Computed values

- K2SmP2S7 (C2), (20-1) surface, ending in S over SmS3: r2SCAN+rVV10 (remark: 4f levels left out) tensile surface stress averaged over directions 0.1 N/m
- AlGeP (P3m1, No. 156), phosphorus-site arsenic, site 1c at 2/3 1/3 0.41, in the growth that favours it most: r2SCAN with HSE06 band edges formation energy with Fermi level at valence band top (charge 0) 0.15 eV
- monoclinic NaSbS2 (C2/c, No. 15), missing sodium atom: HSE06 hybrid DFT transition level above valence band (0/-1) 0.02 eV, transition level below conduction band (0/-1) 1.56 eV
- ν-SmBO3, missing oxygen atom, site 2i at 0.03 0.03 0.77: r2SCAN with HSE06 band edges (remark: further charges may be stable) unpaired electrons (charge +2) 0.00, unpaired electrons (charge 0) 0.00, unpaired electrons (charge -1) 1, unpaired electrons (charge -2) 0.00
- HgGeSe (C2/m, No. 12), (100) slab, outermost layer Hg, subsurface Ge: r2SCAN+rVV10 tensile surface stress averaged over directions 0.0 N/m
- hexagonal BN, migration of the copper interstitial, q = 0, unpaired electrons: 1: RPA+ on HSE06's orbitals (remark: The program warned of lost_moment; this method missed its lab check) migration barrier (within the (0 0 1) plane) 0.20 eV
- IrY4Te2Se (P2/m, No. 10), (10-1) slab, outermost layer Y2IrTe, subsurface Y and, on the other side, outermost layer Y, subsurface TeSe: r2SCAN+rVV10 mean surface energy 0.80 J/m², mean tensile surface stress averaged over directions 1.3 N/m
- gamma′-AlCu3, (100) slab, outermost layer AlCu3, subsurface AlCu3: r2SCAN meta-GGA tensile surface stress averaged over directions 2.8 N/m
- wurtzite AlN (P63mc), interstitial Fe: HSE06 hybrid DFT emission width at 300 K (hole capture at charge 0) 0.64 eV
- CaF2 (Fm-3m), Y on Ca's site next to a vacancy of F: HSE06 hybrid DFT binding energy (positive if they attract) (Fermi level at the host's own trapped hole's level) -0.62 eV, binding energy (positive if they attract) (Fermi level at mid-gap) -0.62 eV, binding energy (positive if they attract) (between neutral defects) 1.27 eV
- AgZnPS4 (Pna21), S on Zn's site, in the growth that favours it most: r2SCAN with HSE06 band edges formation energy with Fermi level in mid gap 1.34 eV
- spinel Y2CdS4 (Fd-3m), (110) surface, ending in half a plane of Y over S, from the bulk band edges: r2SCAN+rVV10 electron affinity 4.0 eV
- V2ZrO6 (Cm, No. 8): r2SCAN+U theoretical band gap 1.2 eV
- anatase TiO2 (I41/amd, No. 141), titanium-site magnesium paired with a hydrogen interstitial defect: HSE06 hybrid DFT (remark: the host may rearrange around Mg_Ti–H_i(+2); the host may rearrange around Mg_Ti–H_i(+1)) transition level above valence band (+2/+1) 0.74 eV, transition level below conduction band (+2/+1) 2.90 eV
- Fe6ScGe6 (P6/mmm, No. 191), (0001) slab, outermost layer 2 Ge, subsurface Ge and, on the other side, outermost layer Ge, subsurface 3 Fe: r2SCAN meta-GGA mean surface energy 1.38 J/m², mean tensile surface stress averaged over directions 2.6 N/m
- Sc2BaTe4 (Pnma, No. 62), barium antisite on the scandium site, site 4c at 0.06 0.25 0.39, in the growth that favours it most: r2SCAN+rVV10 with HSE06 band edges formation energy with Fermi level in mid gap 1.23 eV